Calculated properties

Calculations on AlSb (I-4m2, no. 119) with GGA-PBE yield a density of states within about 0.2 eV of the Fermi energy of 0.387 states/eV per atom and an average Fermi velocity of 11.65 10⁵ m/s.
With GGA-PBEsol, we obtain for Cu<sub>2</sub>Mn<sub>2</sub>AsSb (P4mm, no. 99) (remark: not the ground state) a density of states within about 0.2 eV of the Fermi energy of 0.622 states/eV per atom, a spin polarisation near the Fermi level of -39.26 % and a largest local spin magnetic moment μ<sub>spin</sub> of 3.528 μB.
With MS2, we obtain for Li2PdGa (F-43m) a density of states within about 0.2 eV of the Fermi energy of 0.357 states/eV per atom and an average Fermi velocity of 8.715 10⁵ m/s.
Calculations on TaZr<sub>2</sub>N<sub>3</sub> (I4/mmm, no. 139) with WC yield a density of states within about 0.2 eV of the Fermi energy of 0.349 states/eV per atom.
With r2SCAN meta-GGA, we obtain for bcc Ta a density of states within about 0.2 eV of the Fermi energy of 1.231 states/eV per atom and an average Fermi velocity of 6.361 10⁵ m/s.
With TPSS, we obtain for PbSnSbCl (Amm2, no. 38) a density of states within about 0.2 eV of the Fermi energy of 0.323 states/eV per atom and an average Fermi velocity of 7.077 10⁵ m/s.
Calculations on ZrNbN2 (P-6m2) (+1% biaxial strain in the (0001) plane, other dimensions held) with r2SCAN meta-GGA yield a density of states within about 0.2 eV of the Fermi energy of 0.413 states/eV per atom, an average Fermi velocity of 4.036 10⁵ m/s, an energy relative to the unstrained structure of 4.856 meV/atom and an average in-plane normal stress (+ tensile, − compressive) of 6.761 GPa.
Calculations on Ti3AlC (Pm-3m) with GGA-PBE yield a density of states within about 0.2 eV of the Fermi energy of 0.609 states/eV per atom.
With GGA-PBEsol, we obtain for Ti<sub>2</sub>HgN<sub>2</sub> (P4mm, no. 99) (at 5 GPa) a density of states within about 0.2 eV of the Fermi energy of 0.430 states/eV per atom.
Calculations on NbHg<sub>6</sub> (Fm-3m, no. 225) with GGA-PBEsol yield a density of states within about 0.2 eV of the Fermi energy of 0.888 states/eV per atom.
With r2SCAN+rVV10, we obtain for TiSSe (C2/m, no. 12) a density of states within about 0.2 eV of the Fermi energy of 0.107 states/eV per atom.
With GGA-PBEsol, we obtain for Pd5PtGe3 (Amm2) (+3% biaxial strain in the (001) plane, other dimensions held) a density of states within about 0.2 eV of the Fermi energy of 0.257 states/eV per atom, an energy relative to the unstrained structure of 29.03 meV/atom and an average in-plane normal stress (+ tensile, − compressive) of 9.739 GPa.